{"compound": "Sc2VC2", "space_group": "C2/c, monoclinic", "method": "r2SCAN meta-GGA", "mass per unit volume [g/cc]": 4.03, "decomposition energy ΔEd (compound minus competing phases) [meV per atom]": -8, "E_coh per atom [eV per atom]": 6.23, "Fermi-level density of states [per eV per atom]": 0.44}
{"compound": "Mg4VO5", "space_group": "I4/m, tetragonal", "method": "r2SCAN+rVV10", "mass per unit volume [g/cc]": 4.05, "decomposition energy ΔEd (compound minus competing phases) [meV per atom]": 25, "E_coh per atom [eV per atom]": 5.51}
{"compound": "Ac5C2Br9", "space_group": "P-1, triclinic", "method": "r2SCAN meta-GGA", "mass per unit volume [g/cc]": 6.30, "decomposition energy ΔEd (compound minus competing phases) [meV per atom]": -22, "E_coh per atom [eV per atom]": 4.72}
{"compound": "VPt3", "space_group": "Pm-3m", "method": "r2SCAN meta-GGA", "mass per unit volume [g/cc]": 17.83, "decomposition energy ΔEd (compound minus competing phases) [meV per atom]": -22, "E_coh per atom [eV per atom]": 5.95, "Fermi-level density of states [per eV per atom]": 0.95}
{"compound": "NaTa3N5", "space_group": "Cmcm, orthorhombic", "method": "r2SCAN meta-GGA", "mass per unit volume [g/cc]": 9.98, "decomposition energy ΔEd (compound minus competing phases) [meV per atom]": 42, "E_coh per atom [eV per atom]": 6.60, "Fermi-level density of states [per eV per atom]": 0.26}
{"compound": "Ag2BeSiSe4", "space_group": "I-4, tetragonal", "method": "r2SCAN meta-GGA", "mass per unit volume [g/cc]": 5.29, "decomposition energy ΔEd (compound minus competing phases) [meV per atom]": 17, "E_coh per atom [eV per atom]": 3.52}
{"compound": "NOF", "space_group": "P212121", "method": "r2SCAN+rVV10", "mass per unit volume [g/cc]": 2.03, "decomposition energy ΔEd (compound minus competing phases) [meV per atom]": -14, "E_coh per atom [eV per atom]": 3.35, "experiment": "NOF (solid): density = 1.719 g/cm³"}
{"compound": "Fe3CoAl4", "space_group": "P4/mmm, tetragonal", "method": "r2SCAN meta-GGA", "mass per unit volume [g/cc]": 5.69, "decomposition energy ΔEd (compound minus competing phases) [meV per atom]": 15, "E_coh per atom [eV per atom]": 4.44, "Fermi-level density of states [per eV per atom]": 0.23}